Calculated properties

Within LDA+SOC, TlLa₃ [Pm3̄m] is found to have an average DOS within approximately ±0.2 eV of the Fermi level of 1.360 states/eV per atom.

Within PBE, Ga₃AsSb₂ [I4̄m2] (under uniaxial strain of +2.4% in the [001] direction) is found to have a min. optical phonon freq. at Γ (imag. as negative) of 52.04 cm⁻¹.